Simulation summary

r²SCAN+rVV10 gives a (001)-oriented surface of orthorhombic TlOCl in Pmmn a semilocal ionization energy of 7.72 eV and an electron affinity (semilocal DFT) of 6.58 eV.
r²SCAN+rVV10 gives the (0001) surface of SrMgOsO6 in P-31c a semilocal ionization energy of 5.16 eV and an electron affinity (semilocal DFT) of 3.69 eV.
r²SCAN+rVV10 gives a (001)-oriented surface of tetragonal Tl5Se2Br in I4/mcm a semilocal ionization energy of 3.99 eV and an electron affinity (semilocal DFT) of 3.73 eV.
r²SCAN+rVV10 gives a (110)-oriented surface of tetragonal ZnAl2Te4 in I-4 a semilocal ionization energy of 5.92 eV and an electron affinity (semilocal DFT) of 4.02 eV.